Simulation summary

At the r2SCAN+rVV10 level, a shorted capacitor of wurtzite Al0.67Sc0.33N (0001) between Au(111) electrodes (8 cation planes thick, ordered alloy with zigzag chains of the rarer cation, fcc Au strained to fit the film, abrupt single-domain model, planes counted from the interface that the polarization points away from) (remark: not checked against measurements; an electrode reconstructed) shows a cation ⟨q_Bader⟩ in cation layer 1 of 2.24 e, a cation ⟨q_Bader⟩ in cation layer 2 of 2.24 e, a cation ⟨q_Bader⟩ in cation layer 3 of 2.24 e, a cation ⟨q_Bader⟩ in cation layer 4 of 2.24 e, a cation ⟨q_Bader⟩ in cation layer 5 of 2.24 e and a cation ⟨q_Bader⟩ in cation layer 6 of 2.24 e.

At the r2SCAN+rVV10 level, a shorted capacitor of wurtzite Al0.67Sc0.33N (0001) between Al(111) electrodes (8 cation planes thick, ordered alloy with zigzag chains of the rarer cation, fcc Al strained to fit the film, abrupt single-domain model, with 1/3 N removed for each outermost cation at its top interface, polarized away from the top interface, planes counted from the interface that the polarization points away from) (remark: not checked against measurements) shows a cation ⟨q_Bader⟩ in cation layer 1 of 1.74 e, a cation ⟨q_Bader⟩ in cation layer 2 of 2.21 e, a cation ⟨q_Bader⟩ in cation layer 3 of 2.23 e, a cation ⟨q_Bader⟩ in cation layer 4 of 2.23 e, a cation ⟨q_Bader⟩ in cation layer 5 of 2.23 e and a cation ⟨q_Bader⟩ in cation layer 6 of 2.23 e.

At the r2SCAN+rVV10 level, a shorted capacitor of tetragonal (P4mm) BaTiO3 (001) between RuO2-ended SrRuO3(001) electrodes (17 cation planes thick, ending in BaO, at -3% biaxial strain, cubic perovskite SrRuO3 strained to fit the film, abrupt single-domain model, planes counted from the interface that the polarization points away from) (remark: not checked against measurements) shows a cation ⟨q_Bader⟩ in cation layer 1 of 1.57 e, a cation ⟨q_Bader⟩ in cation layer 2 of 2.28 e, a cation ⟨q_Bader⟩ in cation layer 3 of 1.56 e, a cation ⟨q_Bader⟩ in cation layer 4 of 2.28 e, a cation ⟨q_Bader⟩ in cation layer 5 of 1.56 e and a cation ⟨q_Bader⟩ in cation layer 6 of 2.28 e.

According to r2SCAN+rVV10, a ferroelectric Pca2_1 Hf₀.₅Zr₀.₅O₂(001) film sandwiched between Ti-terminated TiN(111) electrodes under short-circuit conditions (8 cation planes thick, ordered alloy, rock-salt TiN strained to fit the film, abrupt single-domain model, polarization counted from cubic fluorite, with 1/2 O removed for each outermost cation at its top interface, polarized toward the top interface, planes counted from the interface that the polarization points away from) (remark: not checked against measurements; the film became distorted at an interface) has a cation ⟨q_Bader⟩ in cation layer 1 of 2.19 e, a cation ⟨q_Bader⟩ in cation layer 2 of 2.67 e, a cation ⟨q_Bader⟩ in cation layer 3 of 2.67 e, a cation ⟨q_Bader⟩ in cation layer 4 of 2.67 e, a cation ⟨q_Bader⟩ in cation layer 5 of 2.67 e and a cation ⟨q_Bader⟩ in cation layer 6 of 2.62 e.